First-principles data

At the r²SCAN+rVV10 level, Th₃LaC₈ (C2, No. 5) shows a magnetization M of 0.00 μB/atom.
At the r2SCAN level, Al₂ZnBaSi (I4mm, No. 107) shows a magnetization M of 0.00 μB/atom.
According to r2SCAN, MoTlO₃ (Pm3̄m, No. 221) has a magnetization M of 0.03 μB/atom.
According to r2SCAN, ScHTe (P6̄m2, No. 187) has a magnetization M of 0.00 μB/atom.
According to r2SCAN, SnCa (P4/mmm, No. 123) has a magnetization M of 0.00 μB/atom.
At the r2SCAN level, TbSb (Fm3̄m, No. 225) (remark: 4f moments left out) shows a magnetization M of 0.00 μB/atom.
According to PBEsol, Ba2TiSi2O8 (P4bm) has a magnetization M of 0.00 μB/atom.
According to r2SCAN, Ag₃RhLu₅La (P4mm, No. 99) has a magnetization M of 0.00 μB/atom.